Calculations on TaAs (tantalum monoarsenide) (space group #109) (anion: As) with r2SCAN yield a ΔE_rxn for hydrolytic decomposition yielding AsH₃ of -0.65 eV per H₂O.